Calculated properties

monoclinic K3PaV2S6 in C2/m was studied in DFT-r2SCAN, where its distance between the nearest vanadium and sulfur atoms equals 2.57 Å, its distance between the nearest protactinium and sulfur atoms equals 2.67 Å and its distance between the nearest potassium and sulfur atoms equals 3.08 Å.
Within DFT-HSE06, tetragonal Sr11Ge4N6 in P4/nbm is found to have a calculated E_g (direct) of 0.43 eV and a calculated energy gap including spin-orbit interaction of 0.39 eV.
tetragonal HfTa4Nb3 in P4/mmm was studied in DFT-r2SCAN, where its number of electrons in occupied 5d states per Hf atom equals 3.1, its Hf 5d-band center vs. E_F (occupied states) equals -1.69 eV, its number of electrons in occupied 5d states per Ta atom equals 4.0, its Ta 5d-band center vs. E_F (occupied states) equals -1.61 eV, its number of electrons in occupied 4d states per Nb atom equals 4.3 and its Nb 4d-band center vs. E_F (occupied states) equals -1.69 eV.
Within DFT-r2SCAN, tetragonal BaRh2Sn2 in P4/nmm is found to have a L* of 79, a CIELAB a* of -4, a b* value of 8 and a CIELAB chroma C* of 8.
Within DFT-r2SCAN, Hf2ZrGa2 in P4/mbm is found to have a N(E_F) with SOC of 0.72 per eV per atom.
monoclinic K2AgCuCl6 in C2/m was studied in r²SCAN+U+rVV10, where its electric field gradient (EFG) V_zz at copper nuclei equals -9.45 ×10²¹ V/m², its EFG asymmetry parameter η at the Cu site equals 0.03, its magnitude of C_Q(Cu) equals 50.3 MHz and its highest NQR transition frequency for Cu equals 25.1 MHz.
Y3Mg2RhIr2Zn in Amm2 was studied in DFT-r2SCAN, where its L* equals 79, its CIELAB a* equals 1, its b* value equals -2 and its CIELAB chroma C* equals 2.
tetragonal Cu8O7 in I-4m2 was studied in r²SCAN+U, where its calculated E_CBM − E_VBM in the gapped spin channel equals 1.11 eV.
Within DFT-r2SCAN, orthorhombic Nb14WPd in Cmmm (remark: metallic, and in good metals electrons carry most of the heat) is found to have a B/G of 3.91, a longitudinal sound velocity of 5.15 km s⁻¹, a transverse speed of sound of 2.25 km s⁻¹, a Debye sound velocity v_D of 2.54 km s⁻¹, a Debye temperature of 291 K and a theoretical minimum κ_L of 0.79 W/m·K.
trigonal Cs3BiU2S9 in P-3m1 was studied in r²SCAN+rVV10, where its hole effective mass in the ab plane equals 0.69 m_e and its effective mass of holes in the c direction equals 0.87 m_e.
Within DFT-r2SCAN, orthorhombic Zr2ZnIn5 in Pbam is found to have a V/N of 21.2 Å³/atom.
Within r²SCAN+U, triclinic Cr2MoSiO6 in P1 is found to have a Curie point T_c of 469 K, a mean-field transition temperature T_MF of 1110 K, a θ_CW of -988 K, a magnon bandwidth of 240 meV, a spin wave stiffness parameter D_sw of 245 meV Å² and an exchange stiffness of 3.9 pJ/m.
hexagonal BaAgP in P63/mmc was studied in r²SCAN+SOC, where its valence-band spin splitting equals 0.00 meV, its VB spin-splitting coefficient α equals 0.00 eV Å, its SOC-induced conduction-band spin splitting equals 0.00 meV and its spin-splitting strength α in the conduction band equals 0.00 eV Å.
Within r²SCAN+rVV10, monoclinic CsLuFeSe3 in P21/m is found to have a formation enthalpy of -1.45 eV per atom.
Hf3TiZn8 in P3m1 was studied in DFT-r2SCAN, where its fractional change in magnetic moment per fractional change in volume equals 0.32 and its incompressibility K equals 121 GPa.
Within r²SCAN+U+rVV10, monoclinic Ni2MnCl6 in C2/m is found to have an average Bader charge of Ni of 1.17 e, an average Bader charge of Mn of 1.44 e and an average Bader charge of Cl of -0.63 e.